BLYP gives a (110) film of Au2 La1 (approximately 8 Å thick, with Ag on the outermost Au sites) a density of states within about 0.2 eV of the Fermi energy of 0.825 states/eV per atom.

PBEsol gives tetragonal Nb1 Pt8 (I4/mmm) a density of states within about 0.2 eV of the Fermi energy of 0.867 states/eV per atom, a Hill shear modulus of 99.45 GPa, an E_Hill of 267.2 GPa, an elastic stiffness constant C11 of 419.0 GPa, an elastic stiffness constant C12 of 192.2 GPa and an elastic stiffness constant C13 of 237.8 GPa.

HISS+SOC predicts that tetragonal Ga2 In1 La1 Pt1 (P4/nmm) has a density of states within about 0.2 eV of the Fermi energy of 0.347 states/eV per atom.

HSE06 predicts that NpSi (Cmcm) has a density of states within about 0.2 eV of the Fermi energy of 1.005 states/eV per atom.

r2SCAN+SOC gives the (10-10) face of trigonal C1 Mo2 Pt1 (P-3m1) (10.0 Å thick film) a density of states within about 0.2 eV of the Fermi energy of 0.645 states/eV per atom.

LDA gives a sheet of rhombohedral Cl1 H1 Sc1 (R-3m) (number of layers: 2) a density of states within about 0.2 eV of the Fermi energy of 0.211 states/eV per atom.

HISS predicts that the (10-10) face of hexagonal Pt2 Sn1 Y1 (P63/mmc) (7.8 Å thick film) has a density of states within about 0.2 eV of the Fermi energy of 0.517 states/eV per atom.

EV93 predicts that the (11-20) surface of TiVN (P3m1) (7.2 Å film) has a density of states within about 0.2 eV of the Fermi energy of 0.638 states/eV per atom, a spin polarisation of the electronic states near the Fermi level of 1.06 % and a maximum spin magnetic moment on a single atom of 0.831 Bohr magnetons.

rMS-RPBEl gives a sheet of rhombohedral manganese disulfide (R-3m) (number of layers: 2) a density of states within about 0.2 eV of the Fermi energy of 0.176 states/eV per atom, a spin polarisation of the electronic states near the Fermi level of -20.45 % and a maximum spin magnetic moment on a single atom of 2.920 Bohr magnetons.

GAM gives the (1 1 0) face of Heusler NbNi2Sn (13.0 Å thick film) a density of states within about 0.2 eV of the Fermi energy of 0.630 states/eV per atom.

r2SCAN gives a (11-20) film of Au4 Mg1 Y1 Zn2 (approximately 9 Å thick, with Cu on the outermost Au sites) a density of states within about 0.2 eV of the Fermi energy of 0.395 states/eV per atom.

r2SCAN+SOC predicts that tetragonal Al5 Hf1 Rh2 (I4/mmm) has a density of states within about 0.2 eV of the Fermi energy of 0.426 states/eV per atom.

optB88-vdW gives the (10-10) face of hexagonal Al1 B6 Hf2 (P6/mmm) (4.6 Å thick film) a density of states within about 0.2 eV of the Fermi energy of 0.443 states/eV per atom.

SCAN+rVV10 predicts that Hf2Zr7 (P-62m) has a density of states within about 0.2 eV of the Fermi energy of 1.063 states/eV per atom.

LDA predicts that the (100) surface of Nb2Ir2In (P4/mbm) (3.8 Å film) has a density of states within about 0.2 eV of the Fermi energy of 0.995 states/eV per atom.

PBEsol predicts that a (10-11) film of Ir3 Sn4 (approximately 7 Å thick, with Ge on the outermost Sn sites) (remark: doubtful) has a density of states within about 0.2 eV of the Fermi energy of 0.458 states/eV per atom.

OFR2 predicts that monoclinic Mo2 Sb3 (C2/m) has a density of states within about 0.2 eV of the Fermi energy of 0.423 states/eV per atom.

LDA gives the (1 0 0) face of tetragonal Ba1 Bi1 In3 (I4mm) (9.8 Å thick film) (remark: doubtful: the cells may differ in a second way, such as a distortion that only some of them made, so their differences needn't come from the stated change) a density of states within about 0.2 eV of the Fermi energy of 0.450 states/eV per atom.

r2SCAN predicts that the (1 0 0) face of tetragonal Co1 Ga2 (I4/mmm) (7.9 Å thick film) has a density of states within about 0.2 eV of the Fermi energy of 0.652 states/eV per atom.

HSE06 predicts that the (1 0 0) face of orthorhombic Co2 Sc2 Zn1 (Immm) (11.8 Å thick film) has a density of states within about 0.2 eV of the Fermi energy of 0.475 states/eV per atom.

r2SCAN predicts that the (001) surface of Mg4Co (C2/c) (3.9 Å film) has a density of states within about 0.2 eV of the Fermi energy of 0.604 states/eV per atom, a spin polarisation of the electronic states near the Fermi level of -19.81 % and a maximum spin magnetic moment on a single atom of 1.578 Bohr magnetons.

HSEsol gives the (10-10) face of hexagonal Al3 Hf3 Pd2 Rh1 (P-62m) (18.6 Å thick film) a density of states within about 0.2 eV of the Fermi energy of 0.450 states/eV per atom.

r2SCAN+D3(BJ) predicts that the (1 1 0) face of tetragonal Pd2 V1 Zn1 (P4/mmm) (5.8 Å thick film) has a density of states within about 0.2 eV of the Fermi energy of 0.838 states/eV per atom.

PBEsol gives Zr3B4 (Immm) a density of states within about 0.2 eV of the Fermi energy of 0.470 states/eV per atom.

HISS predicts that the (1 0 0) face of tetragonal Ga5 Hf1 Mg2 (I4/mmm) (6.0 Å thick film) has a density of states within about 0.2 eV of the Fermi energy of 0.437 states/eV per atom.

HSE06 gives tetragonal B1 Pt2 Rh4 Sc2 (I4/mmm) a density of states within about 0.2 eV of the Fermi energy of 0.577 states/eV per atom.

PBEsol gives tetragonal Ca1 Co2 P2 (P4/nmm) a density of states within about 0.2 eV of the Fermi energy of 0.581 states/eV per atom.

HSE06 gives Mg3Ir2Ag (P4/mmm) a density of states within about 0.2 eV of the Fermi energy of 0.250 states/eV per atom.

LDA gives orthorhombic Cu2GeSe3 (Imm2) a density of states within about 0.2 eV of the Fermi energy of 0.152 states/eV per atom.

LDA gives a (100) film of Al2 Ni1 (t_film ≈ 8 Å, surface ∥ parent {100}_tet, In replacing the outermost Al) (remark: doubtful) a density of states within about 0.2 eV of the Fermi energy of 0.370 states/eV per atom.

PBEsol predicts that monoclinic Br4 Cl2 Ru1 Tl2 (C2/m) has a density of states within about 0.2 eV of the Fermi energy of 0.539 states/eV per atom, a spin polarisation of the electronic states near the Fermi level of -91.39 % and a maximum spin magnetic moment on a single atom of 1.200 Bohr magnetons.

BEEF-vdW predicts that BaNi2Ge (P63/mmc) has a density of states within about 0.2 eV of the Fermi energy of 0.810 states/eV per atom.